rock-salt magnesium oxide, scandium incorporated on the magnesium sublattice paired with gallium incorporated on the magnesium sublattice (ScMg–GaMg), charge +1, spin 1/2, about C2v symmetry, nucleus: Sc with 6 O at 2.09 to 2.12 Å, part of the defect, 3.07 Å from the atom with the most spin
functional: HSE06
remark: transition-metal guests' couplings missed their lab check; this charge is never the stable one
a_iso(⁴⁵Sc): 5.08 MHz
(A∥ − a_iso)/2 for the ⁴⁵Sc nucleus: 0.57 MHz

baddeleyite-type hafnium oxide, tungsten incorporated on the hafnium sublattice paired with scandium incorporated on the hafnium sublattice (WHf–ScHf), charge 0, spin 1/2, about C1 symmetry, nucleus: Sc with 7 O at 2.05 to 2.31 Å, part of the defect, 3.26 Å from the atom with the most spin
functional: r2SCAN on HSE06 geometries
remark: transition-metal guests' couplings missed their lab check
a_iso(⁴⁵Sc): 9.21 MHz
(A∥ − a_iso)/2 for the ⁴⁵Sc nucleus: 0.94 MHz

monoclinic zirconia (P21/c), scandium incorporated on the zirconium sublattice paired with carbon incorporated on the oxygen sublattice (ScZr–CO), charge 0, spin 1/2, on the O site with 3 Zr at a mean 2.09 Å, about C1 symmetry, nucleus: Sc with 6 O at 2.07 to 2.26 Å and 1 C at 2.30 Å, part of the defect, 2.3 Å from the atom with the most spin
functional: PBEsol on HSE06 geometries
remark: transition-metal guests' couplings missed their lab check; this charge is never the stable one
a_iso(⁴⁵Sc): -0.61 MHz
(A∥ − a_iso)/2 for the ⁴⁵Sc nucleus: 6.24 MHz